Computed values

| formula | symmetry | case | method | result |
|---|---|---|---|---|
| ZnSiO3 | Ibam | -1.5% biaxial strain in the (001) plane | PBEsol | E_strain -0.271 meV atom⁻¹; average in-plane stress (σxx + σyy)/2 (tensile > 0) 0.004 GPa |
| zabuyelite (Li2CO3) | C2/c | -2.25% biaxial strain in the (100) plane, other dimensions held | PBE | E_strain 5.024 meV atom⁻¹; average in-plane stress (σxx + σyy)/2 (tensile > 0) -3.096 GPa |
| Nb3N2 | R-3m, No. 166 | biaxially strained by +3% in the (0001) plane, cell otherwise fixed | PET-MAD-S 1.6 (machine-learned potential) | E_strain 31.25 meV atom⁻¹; average in-plane stress (σxx + σyy)/2 (tensile > 0) 12.62 GPa |
| 27R-silicon carbide | R3m, No. 160 | +1.6% strain along the [11-20] axis, no transverse cell relaxation | Vashishta (force field) | E_strain 3.228 meV atom⁻¹; uniaxial stress (tension positive) 6.075 GPa |
| ScInAl4N6 | Cm | +1.5% biaxial strain in the (010) plane, other dimensions held | PBEsol | E_strain 5.841 meV atom⁻¹; average in-plane stress (σxx + σyy)/2 (tensile > 0) 5.750 GPa |
| Au2Ni3Sn2 | Cm, No. 8 | -2.4% strain along the [010] axis, no transverse cell relaxation | PET-OMat-S (machine-learned potential) | E_strain 4.992 meV atom⁻¹; uniaxial stress (tension positive) -4.053 GPa |
| TaNbCN | P3m1, No. 156 | -1.2% (11-20) biaxial strain | PET-OMat-S (machine-learned potential) | E_strain 3.040 meV atom⁻¹; average in-plane stress (σxx + σyy)/2 (tensile > 0) -2.914 GPa |
| Y2GeSiO7 | Cm, No. 8 | +0.75% uniaxial deformation along [001] | PBE | E_strain 0.230 meV atom⁻¹; uniaxial stress (tension positive) 0.826 GPa |
| novgorodovaite (CaCH2O3Cl) | - | -1% (001) biaxial strain | PBE | E_strain 1.177 meV atom⁻¹; average in-plane stress (σxx + σyy)/2 (tensile > 0) -1.277 GPa |
| Ca6N2SbAs | Fm-3m, No. 225 | -2.4% (110) biaxial strain | PBE | E_strain 12.32 meV atom⁻¹; average in-plane stress (σxx + σyy)/2 (tensile > 0) -3.732 GPa |
| cuprous nitride (Cu3N) | Pm-3m, No. 221 | -3.6% uniaxial deformation along [001] | AM05 | E_strain 15.91 meV atom⁻¹; uniaxial stress (tension positive) -11.07 GPa |
| Na3OCl | Pm-3m, No. 221 | -2% (001) biaxial strain | PBE | E_strain 3.848 meV atom⁻¹; average in-plane stress (σxx + σyy)/2 (tensile > 0) -1.696 GPa |
| Ca3FeN3 | P63/m | +1% biaxial strain in the (0001) plane, other dimensions held | SevenNet-0 (machine-learned potential) | E_strain 1.533 meV atom⁻¹; average in-plane stress (σxx + σyy)/2 (tensile > 0) 1.424 GPa |
| Cs2SnCdI6 | P4/m, No. 83 | -0.75% (100) biaxial strain | SevenNet-0 (machine-learned potential) | E_strain 0.403 meV atom⁻¹; average in-plane stress (σxx + σyy)/2 (tensile > 0) -0.187 GPa |
| Zn2NCl | R3m, No. 160 | +2% (0001) biaxial strain | PET-OMat-S+D3(BJ) (machine-learned potential) | E_strain 7.716 meV atom⁻¹; average in-plane stress (σxx + σyy)/2 (tensile > 0) 3.552 GPa |
| Ge11Si | Cm, No. 8 | +0.5% (010) biaxial strain | PET-OMAD-S (machine-learned potential) | E_strain 0.499 meV atom⁻¹; average in-plane stress (σxx + σyy)/2 (tensile > 0) 0.703 GPa |
| diopside (calcium magnesium metasilicate) | - | +1% (001) biaxial strain | LDA | E_strain 1.446 meV atom⁻¹; average in-plane stress (σxx + σyy)/2 (tensile > 0) 2.426 GPa |
| BaAgAs | P63/mmc, No. 194 | +3% (10-10) biaxial strain | r2SCAN | E_strain 14.18 meV atom⁻¹; average in-plane stress (σxx + σyy)/2 (tensile > 0) 2.666 GPa |
| MgZn5O6 | P3m1 | +1.5% uniaxial strain along [1-100] | PBEsol | E_strain 0.948 meV atom⁻¹; uniaxial stress (tension positive) 1.794 GPa |
| Cu2GaAlO4 | P-3m1 | +1% biaxial strain in the (0001) plane | PBEsol | E_strain 1.757 meV atom⁻¹; average in-plane stress (σxx + σyy)/2 (tensile > 0) 2.980 GPa |
| tetragonal perovskite barium titanium oxide | - | -1.2% (001) biaxial strain | RPBE | E_strain 2.418 meV atom⁻¹; average in-plane stress (σxx + σyy)/2 (tensile > 0) -2.199 GPa |
| Ruddlesden-Popper barium orthostannate | I4/mmm, No. 139 | +1.5% (110) biaxial strain | MACE-MPA-0 (machine-learned potential) | E_strain 4.554 meV atom⁻¹; average in-plane stress (σxx + σyy)/2 (tensile > 0) 2.753 GPa |
| ordered Sb2Te0.75Se2.25 | Pm, No. 6 | +1% strain along the [010] axis, no transverse cell relaxation | PET-OMat-S+D3(BJ) (machine-learned potential) | E_strain 0.564 meV atom⁻¹; uniaxial stress (tension positive) 0.622 GPa |
| InAl2N3 | P3m1, No. 156 | -2% uniaxial deformation along [1-100] | PBEsol | E_strain 3.634 meV atom⁻¹; uniaxial stress (tension positive) -4.652 GPa |
| Fe2Co3Ni3 | P-4m2, No. 115 | +1.5% [110]/[001] shear strain | PET-OMat-S (machine-learned potential) | E_strain 1.068 meV atom⁻¹; shear stress component 2.075 GPa |
| ordered Zr0.5Ti0.5Te2 | - | two-dimensional structure, strained +2.4% along both in-plane axes | r²SCAN+D3(BJ)-ATM | E_strain 10.16 meV atom⁻¹; mean in-plane stress (σxx + σyy)/2 (negative in compression) 1.471 N/m |
| orthorhombic tridymite (silicon dioxide) | C2221, No. 20 | +3% uniaxial deformation along [010] | SevenNet-0+D3(BJ) (machine-learned potential) | E_strain 3.102 meV atom⁻¹; uniaxial stress (tension positive) 2.328 GPa |
| Sn2GeSi5 | Pm | +3% biaxial strain in the (100) plane | GFN1-xTB (tight binding) | E_strain 18.31 meV atom⁻¹; average in-plane stress (σxx + σyy)/2 (tensile > 0) 3.761 GPa |
| AgAsO2 | C2, No. 5 | +1% uniaxial deformation along [001] | PET-OMat-S (machine-learned potential) | E_strain 0.226 meV atom⁻¹; uniaxial stress (tension positive) 0.433 GPa |
| ordered Ge0.1Si0.9 | I-4, No. 82 | -1.6% (001) biaxial strain | GFN1-xTB (tight binding) | E_strain 4.698 meV atom⁻¹; average in-plane stress (σxx + σyy)/2 (tensile > 0) -2.179 GPa |
| Heusler LuCu2In | Fm-3m | +0.75% shear strain between [110] and [001] | PET-MAD-S 1.6 (machine-learned potential) | E_strain 0.169 meV atom⁻¹; shear stress component 0.433 GPa |
| MnFePtCo5 | Pmmm | +2% uniaxial strain along [010], other dimensions held | MACE-MPA-0 (machine-learned potential) | E_strain 4.799 meV atom⁻¹; uniaxial stress (tension positive) 6.129 GPa |